Calculated properties

compound, symmetry, case, functional, remark, top optical phonon [cm-1]
GeSiC, P3m1, at 9 GPa, GGA-PBEsol, without LO-TO splitting, 747
Cs6OSe2, P-3m1, -, r2SCAN+D3(BJ), without LO-TO splitting, 240
CsLiHgS2, I-4m2, -, GGA-PBEsol, without LO-TO splitting, 304
chalcopyrite MgGeP2, -, "+2.4% uniaxial strain along [001], other dimensions held", r2SCAN meta-GGA, without LO-TO splitting, 378
Sr2CaMg3, P4/mmm, -, SevenNet-0 (machine-learned potential), without LO-TO splitting, 159
Ir2CuAl4, R-3m, +0.75% shear strain between [1-100] and [11-20], GGA-PBEsol, without LO-TO splitting, 367
NaMoCl6, R-3, "+3% uniaxial strain along [0001], other dimensions held", GGA-PBEsol, without LO-TO splitting, 358
cubic perovskite CsTaO3, -, -, r2SCAN+D3(BJ)-ATM, without LO-TO splitting, 433